DFT results

Task: estimate the HSE06 result for GeSi2O6 in C2/c.
Answer: computed band gap 6.68 eV

Q: What does HSE12s+SOC give for the (110) surface of tetragonal Rb2HgO2 in #139 (5.8 Å thin film)?
A: The computed band gap is 3.60 eV.

Task: estimate the r2SCAN+SOC result for the (100) surface of tetragonal Y2Pt2Bi in #127 (11.8 Å thin film).
Answer: computed band gap 0.00 eV

Task: estimate the HSE06 result for the (100) surface of monoclinic Ta5Pt in #12 (4.8 Å thin film).
Answer: computed band gap 0.00 eV

Task: estimate the HSEsol result for the (110) surface of Sr2CaMg3 in P4/mmm (5.7 Å film).
Answer: computed band gap 0.00 eV

Q: What does HSE06 give for triclinic Ta4Pt in #2?
A: The computed band gap is 0.00 eV.

Task: estimate the TASK result for monoclinic SbSe2 in #12.
Answer: computed band gap 1.37 eV

Task: estimate the HSE06 result for an atomically thin sheet of trigonal Ge2Bi2Se5 in #164 (number of layers: 2).
Answer: computed band gap 0.88 eV

Task: estimate the HSE06 result for the (100) surface of tetragonal SrCo2GeP in #107 (7.5 Å thin film).
Answer: computed band gap 0.00 eV

Task: estimate the HSE06 result for AuSbTe in C2/c.
Answer: computed band gap 0.79 eV

Task: estimate the PBEsol result for tetragonal MoCu in #123.
Answer: computed band gap 0.00 eV

Task: estimate the HSE06 result for rhombohedral Mo3RuGe4 in #146.
Answer: computed band gap 0.00 eV

Task: estimate the r2SCAN+D3(BJ) result for the (010) surface of orthorhombic BaZnO2 (barium zinc oxide) in #33 (7.3 Å thin film).
Answer: computed band gap 2.56 eV

Task: estimate the vdW-DF-cx result for the (110) surface of tetragonal GaSn2Sb in #122 (11.2 Å thin film).
Answer: computed band gap 0.00 eV

Task: estimate the r2SCAN+rVV10 result for tetragonal MgLaIrSi2 in #119.
Answer: computed band gap 0.00 eV

Task: estimate the HSE06+D3 result for an atomically thin sheet of orthorhombic ordered MoS0.5Se1.5 in #26 (layer count 1).
Answer: computed band gap 2.10 eV